Simulation summary

At the HSE06+D3(BJ) level, SnTe<sub>2</sub> (space group R-3m) shows a calculated energy gap of 0.0 eV.
According to r2SCAN+D4, gamma-Mg<sub>2</sub>SiO<sub>4</sub> (+3% biaxial strain in the (110) plane) has a strain energy of 20.81 meV/atom and a mean biaxial stress (tension positive) of 11.46 GPa.
According to PET-MAD-S 1.6 (machine-learned potential), ScAlF6 (space group R-3) has an E<sub>f</sub> of -4.1 eV atom⁻¹.
According to HSE06+D3, H6O2ICl (space group R3m) (remark: without LO-TO splitting) has a highest optical phonon frequency at Γ of 3097 cm^-1.